- SiB6 (silicon hexaboride) (No. 166), (10-14) facet, terminated by B over 2 B: DFT (r2SCAN) specific surface energy 1.57 J m⁻²
- ZnO (zinc monoxide), S substituting for O paired with a Zn monovacancy (S(O)–V(Zn)): hybrid DFT (HSE06) (remark: S_O–v_Zn(+4) can rearrange into a lower defect; S_O–v_Zn(+4) may not be converged; S_O–v_Zn can rearrange into a lower defect; the host may rearrange around S_O(+2)) pairing energy (isolated defects minus complex) for Fermi level at the valence band maximum 5.70 eV
- As1 Be1 Cs1 O4 (No. 33), (110) facet, terminated by a half layer of O over 2 Cs, from the bulk band edges: hybrid DFT (HSE06) electron affinity (EA) 1.00 eV
- Na(CH4ON2)Cl·H2O (No. 5), (001) facet, terminated by H over O, from the bulk band edges: hybrid DFT (HSE06) IP 6.88 eV
- Ba1 S8 Ta4 (No. 2): r2SCAN+rVV10 E_exf 25.3 meV/Å², energy per atom required to isolate a layer from the bulk 38 meV per atom, N(EF) of the monolayer 0.36 per eV per atom, work function W of the 2D sheet 5.89 eV, out-of-plane distance between a layer's outermost nuclei 10.85 angstrom
- Li4 O5 W1 (No. 2), small electron polaron: DFT (r2SCAN) self-trapping energy 0.86 eV, trap level below the conduction band edge 2.22 eV, structural distortion energy ΔE_dist 1.36 eV
- ordered Mg0.5Zn0.5O (No. 26), antisite Mg on the Zn sublattice (Mg(Zn)), under the most favorable growth conditions for the defect: r2SCAN with HSE06 band edges defect formation energy with EF halfway between the VBM and CBM 0.15 eV
- Hf2 S6 Ti1 (No. 12), Al substituting for Ti (Al(Ti)), under the most favorable growth conditions for the defect: r2SCAN+rVV10 with HSE06 band edges formation energy (charge +1, Fermi level at VBM) 1.52 eV, formation energy (charge 0, Fermi level at VBM) 1.25 eV, formation energy (charge -1, Fermi level at VBM) 1.26 eV
- ZnVP2O7 (P21/c), (010) surface, ending in Zn over V: r2SCAN+U surface relaxation Δz of the outer Zn atoms (relative to the slab center, outward positive) -0.45 angstrom
- La2Ti2O7 (Cmc21), (110) surface, ending in O over Ti and O, from the bulk band edges: hybrid DFT (HSE06) IP 6.85 eV
- Ru2P (diruthenium phosphide) (No. 62), (100) facet, terminated by Ru over 2 P: DFT (r2SCAN) E_vac − EF 4.51 eV
- MgO (Fm-3m), F on O's site next to N on O's site: PBE0 double donor level (+2/+1) above Ev 0.98 eV, donor level (+1/0) above Ev 2.38 eV
- polar orthorhombic hafnium(IV) oxide (No. 29), Si substituting for Hf paired with a H interstitial (Si(Hf)–H(i)): hybrid DFT (HSE06) pairing energy (isolated defects minus complex) for Fermi level at the host's own trapped hole's level 0.15 eV, pairing energy (isolated defects minus complex) for Fermi level in the middle of the gap 0.82 eV, pairing energy (isolated defects minus complex) for Fermi level at the conduction band minimum -0.55 eV, pairing energy (isolated defects minus complex) for neutral defects 1.40 eV
- Al6 Co1 (No. 63), (001) facet, terminated by a half layer of Al over Al: DFT (r2SCAN) specific surface energy 1.17 J m⁻²
- scheelite-type lutetium vanadate, (112) facet, terminated by O over 2 O: DFT (r2SCAN) calculated E_gap at the surface 2.66 eV
- Na2TmWO4(PO4) (Ibca), (001) surface, ending in 2 O over W, from the bulk band edges: DFT (r2SCAN) (remark: 4f levels left out) electron affinity (EA) 2.60 eV
- O9 P2 Sr2 Ti1 (No. 9), Li substituting for Sr (Li(Sr)), 4a site (0, 0.38, 0.5), most favorable growth conditions for the defect: r2SCAN with HSE06 band edges (remark: further charges may be stable) formation energy (charge 0, Fermi level at VBM) 2.04 eV, formation energy (charge -1, Fermi level at VBM) 3.41 eV
- N10 Sc5 Zr4 (No. 12), (001) facet, terminated by a half layer of N over ZrN: DFT (r2SCAN) E_vac − EF 3.51 eV
- B9 Mg1 N1 (No. 166), (01-12) facet, terminated by 4 B over 2 B: DFT (r2SCAN) mean in-plane tensile surface stress 0.7 N/m
- MgCdTe2 (P3m1), interstitial H, in the growth that favours it most: r2SCAN+rVV10 with HSE06 band edges defect formation energy with EF halfway between the VBM and CBM 1.96 eV
- olivine-type Mg2GeSe4, Al substituting for Ge (Al(Ge)): r2SCAN with HSE06 band edges (remark: further charges may be stable) number of unpaired electrons (q = 0) 1, number of unpaired electrons (q = -1) 0.00
- B4 Nb3 (No. 71), (011) facet, terminated by a half layer of Nb over Nb and B: DFT (r2SCAN) surface relaxation Δz of the outer Nb atoms (relative to the slab center, outward positive) -0.21 angstrom
- 4H-carborundum, C monovacancy (V(C)), site 2a: 0 0 0.19: DD-RSH-CAM (remark: further charges may be stable) 300 K emission peak width (FWHM) for capture of a VBM hole by the +1 charge state 0.49 eV
- Ba1 H2 O10 V2 Zn3 (No. 166), Al substituting for Zn (Al(Zn)): r2SCAN with HSE06 band edges (remark: further charges may be stable; By its imaginary polar vibration the perfect crystal would distort at 0 K, and these numbers are for the undistorted form) donor level (+1/0) above Ev 3.48 eV, donor level (+1/0) below Ec 1.18 eV